Simulation summary

## three-reactant thermal ALD of ruthenium on the Ru(0001) facet, with a Ru(PF3)5 dose, then an O3 dose, then a H2 dose, doses: 10 Pa for 2 s then 100 Pa for 10 s then 100 Pa for 10 s, with 5 s purges
a mean-field microkinetic model on r2SCAN+rVV10//rev-vdW-DF2 (worse than guessing on published processes) results
remark: this model missed its lab check; no growth of Ru, with solid RuO2 favoured; that may be false, as this functional puts deposition too far uphill
net Ru deposition per ALD cycle at 100 °C: 0.00 atoms/nm²